Computed values

With detailed balance with unit sticking on rev-vdW-DF2, we obtain for CH3F surface species on an Al3Ti(110) slab with aluminum termination (remark: this method missed its lab check on binding energies) a lg(k_des/s⁻¹) at T = 200 °C of 12.3, a lg(k_des/s⁻¹) at T = 300 °C of 12.6 and a lg(k_des/s⁻¹) at T = 400 °C of 12.7. Calculations on the reaction SiH4(g) → SiH3* + H* (dissociative adsorption) at the two atoms of one dimer (bare Si and bare Si) on bare Si(001)-(2×1) surface, biaxial strain +1.5% (2.44 nm² cell) with transition-state theory on rev-vdW-DF2//r²SCAN+rVV10 (remark: r2SCAN+rVV10 missed its lab check on barriers) yield a log10 k (s⁻¹) for barrier crossing from the adsorbed state, 800 °C of 10.8.